With PBE+U, we obtain for MnCu2F6 (space group P21/c, #14) an average volume per atom of 13 Å3/atom.